With r2SCAN, we obtain for Au7AgHf (space group #42) an average distance from Ag to its 12 nearest neighbors of 2.924 angstrom.

Calculations on AgLaSeTe (space group #14) with DD-PBE0 yield a calculated largest spacing between adjacent energy levels near the Fermi level of 1.136 eV and a calculated ε(lowest unoccupied) − ε(highest occupied) of 1.136 eV.